Computed values

r2SCAN gives zinc germanium dinitride [Ima2] (remark: doubtful) a formation energy from the elements of 0.10 eV/atom.
GFN1-xTB (tight binding) gives ordered Mo0.75W0.25Se2 [Imm2] (+3.6% equibiaxial strain in (010), other strain components zero) a CBM effective mass of 0.93 m_e.
PBEsol predicts that CrKAs2S7 [C2] (+2.4% biaxial strain parallel to (001)) has a computed energy band gap of 0.41 eV.
LDA gives Ga3SbN4 [P-43m] a DOS within ~0.2 eV of E_F of 0.262 states/eV per atom.
PBEsol predicts that alpha-sodium ferrite (remark: not the ground state) has a ρ_calc of 4.340 g/cm³, an average nearest-neighbour interatomic distance of 2.133 Å, a lattice parameter a of 3.017 Å, a lattice constant c of 16.14 Å and a minimum nearest-neighbour distance for Fe of 2.055 Å. Experimentally, it has a = 3.027, c = 16.12 Å (α). Experimentally, NaFeO2 (phase not stated) has a density of 4.05 g/cm³.
PBE predicts that Ni5CoIr2Si8 [Pm] (+2% strain along the [010] axis, no transverse cell relaxation) has an average nearest-neighbour interatomic distance of 2.320 Å, a minimum first-shell distance around Co of 2.279 Å and a longest Co–neighbour distance in the first coordination sphere of 2.884 Å.
PBE gives RuTiO4 [P21/c] (+3% equibiaxial strain in (010), other strain components zero) a total magnetic moment per atom of 0.11 Bohr magnetons per atom.
LDA predicts that CuPtNb2 [P4/mmm] has a DOS within ~0.2 eV of E_F of 1.109 states/eV per atom.